Computed values

a WS₂ 6-layer with stacking sequence AbA/BcB/CaC/BcB/CaC/AbA (site order: bottom to top, uppercase = anion) was studied in HSE06 on r2SCAN+rVV10 geometries (remark: not checked against measurements), where its calculated energy gap equals 1.63 eV.